Calculated properties

r²SCAN+rVV10 run on amorphous SiO2 with 4.1 OH per nm², gain peak (mostly the Si-H stretch of SiH bonded to two Cl and O) in the infrared difference spectrum (after less before, reacting groups only, field normal to the surface, 20 cm-1 line width) of the step O-H* + SiHCl3 → O-SiHCl2* + HCl, 1.5 nm² cell (remark: not checked against measurements; one small patch, and a learned potential made the glass; the product may have lower forms) finished: increase in infrared intensity per cell (equivalent single line of the same height) = 12 km/mol
r²SCAN+rVV10 run on H-passivated Ge(001)-2×1, gain peak (mostly the Ge-H stretch of GeH bonded to two Ge) in the infrared difference spectrum (after less before, reacting groups only, field normal to the surface, 20 cm-1 line width) of the step H* + H* → H2(g) (with both atoms from the first of two neighbouring top atoms that aren't dimerised (GeH-H and GeH-H); each site atom also has an outer H), 2.6 nm² cell (remark: not checked against measurements; this method's intensities are noisy on Si and Ge, and weak ones by twofold or more; the product may have lower forms) finished: increase in infrared intensity per cell (equivalent single line of the same height) = 12 km/mol
r²SCAN+rVV10 run on otherwise hydrogen-saturated 2×1 silicon (001) surface, gain peak (mostly the symmetric B-H stretch of BH2 bonded to Ge and Si) in the infrared difference spectrum (after less before, reacting groups only, field normal to the surface, 20 cm-1 line width) of the step B2H6(g) → BH3* + BH3(g) (at the two atoms of one dimer (bare Si and bare Ge)), 2.4 nm² cell (remark: not checked against measurements; this method's intensities are noisy on Si and Ge, and weak ones by twofold or more; the product may have lower forms) finished: increase in infrared intensity per cell (equivalent single line of the same height) = 23 km/mol
r²SCAN+rVV10 run on NH2/NH-terminated β-Si3N4(0001) (6.0 NH2 nm⁻², 6.0 NH nm⁻²), gain peak (mostly the bend of NH bonded to two Si) in the infrared difference spectrum (after less before, reacting groups only, field normal to the surface, 20 cm-1 line width) of the step N-H* + SiMe3(NMe2) → N-SiMe2(NMe2)* + CH4, 1.5 nm² cell (remark: not checked against measurements; the product may have lower forms) finished: increase in infrared intensity per cell (equivalent single line of the same height) = 90 km/mol
r²SCAN+rVV10 run on clean Ru(0001) surface, gain peak (mostly the C-N stretch of NH bonded to C and Ru) in the infrared difference spectrum (after less before, reacting groups only, field normal to the surface, 20 cm-1 line width) of the step aniline → NHPh* + H* (aniline dissociates at a bond to H), 1.0 nm² cell (remark: not checked against measurements; the product may have lower forms) finished: increase in infrared intensity per cell (equivalent single line of the same height) = 1.4 km/mol
r²SCAN+rVV10 run on hydroxylated bixbyite In2O3(111), with 3.4 bridging OH per nm², gain peak (mostly the antisymmetric deformation of CH3 bonded to Si) in the infrared difference spectrum (after less before, reacting groups only, field normal to the surface, 20 cm-1 line width) of the step O-H* + SiMe3(NMe2) → O-SiMe3* + HNMe2, 1.8 nm² cell (remark: not checked against measurements; noisy force constants; the product may have lower forms) finished: increase in infrared intensity per cell (equivalent single line of the same height) = 4.9 km/mol
r²SCAN+rVV10 run on hydroxylated α-Al2O3(0001), with 15.3 bridging OH per nm², gain peak (mostly the O-C stretch of CH3 bonded to O) in the infrared difference spectrum (after less before, reacting groups only, field normal to the surface, 20 cm-1 line width) of the step O-H* + Hf(MeCp)2Me(OMe) → O-Hf(MeCp)2(OMe)* + CH4, 1.4 nm² cell (remark: not checked against measurements; the product may have lower forms) finished: increase in infrared intensity per cell (equivalent single line of the same height) = 43 km/mol
r²SCAN+rVV10 run on Si0.5Ge0.5(100)-(2×1) with the single dangling bond of every dimer atom passivated by H, gain peak (mostly the Si-H stretch of SiH bonded to two Ge and Si) in the infrared difference spectrum (after less before, reacting groups only, field normal to the surface, 20 cm-1 line width) of the step Si-H* + Hf(NMe2)4 → Si-Hf(NMe2)3* + HNMe2, 1.2 nm² cell (remark: not checked against measurements; this method's intensities are noisy on Si and Ge, and weak ones by twofold or more; one random arrangement of the alloy; the product may have lower forms) finished: increase in infrared intensity per cell (equivalent single line of the same height) = 30 km/mol
r²SCAN+rVV10 run on 4H-SiC(0001) with 1 ML of H atop the surface Si atoms, gain peak (mostly the antisymmetric C-H stretch of CH3 bonded to Si) in the infrared difference spectrum (after less before, reacting groups only, field normal to the surface, 20 cm-1 line width) of the step Si-H* + SiMe3(NMe2) → Si-SiMe3* + HNMe2, 1.0 nm² cell (remark: not checked against measurements; the product may have lower forms) finished: increase in infrared intensity per cell (equivalent single line of the same height) = 13 km/mol
r²SCAN+rVV10 run on AlN(10-10) fully covered with Al–NH2 and N–H groups (one adsorbate per top-layer Al or N), gain peak (mostly the scissor of NH2 bonded to Al) in the infrared difference spectrum (after less before, reacting groups only, field normal to the surface, 20 cm-1 line width) of the step N-H* + MoO2Cl2 → N-MoO2Cl* + HCl, 0.9 nm² cell (remark: not checked against measurements; the product may have lower forms) finished: increase in infrared intensity per cell (equivalent single line of the same height) = 20 km/mol
r²SCAN+rVV10 run on hydroxylated m-HfO2(-111) with 2.3 terminal and 2.3 bridging OH groups per nm², gain peak (mostly the O-H stretch of hydrogen-bonded OH bonded to two Hf; the lower in wavenumber of 2 such) in the infrared difference spectrum (after less before, reacting groups only, field normal to the surface, 20 cm-1 line width) of the step O-H* + HfI4 → O-HfI3* + HI, 1.3 nm² cell (remark: not checked against measurements; the product may have lower forms) finished: increase in infrared intensity per cell (equivalent single line of the same height) = 31 km/mol
r²SCAN+rVV10 run on clean Si0.25Ge0.75(001)-2×1, gain peak (mostly the Si-H stretch of SiH3 bonded to Si) in the infrared difference spectrum (after less before, reacting groups only, field normal to the surface, 20 cm-1 line width) of the step Si2H6(g) → Si2H5* + H* (at the two atoms of one dimer (bare Si and bare Si)), 2.5 nm² cell (remark: not checked against measurements; this method's intensities are noisy on Si and Ge, and weak ones by twofold or more; the product may have lower forms) finished: increase in infrared intensity per cell (equivalent single line of the same height) = 57 km/mol
r²SCAN+rVV10 run on clean Si0.75Ge0.25(001)-2×1, gain peak (mostly the Si-H stretch of SiH bonded to Ge and two Si) in the infrared difference spectrum (after less before, reacting groups only, field normal to the surface, 20 cm-1 line width) of the step Si2H6(g) → Si2H5* + H* (at the two atoms of one dimer (bare Si and bare Si)), 2.4 nm² cell (remark: not checked against measurements; this method's intensities are noisy on Si and Ge, and weak ones by twofold or more; the product may have lower forms) finished: increase in infrared intensity per cell (equivalent single line of the same height) = 12 km/mol